* (100)-oriented RuMnBaP<sub>2</sub> surface (space group I-4m2, tetragonal), 3.9-Å-thick slab: DFT-PBEsol net magnetization 0.69 μB/atom
* BiSeBr (space group P6<sub>3</sub>mc, hexagonal), isolated sheet, 2-layer-thick film: PBEsol+D3 (remark: doubtful) electron affinity (EA) 5.27 eV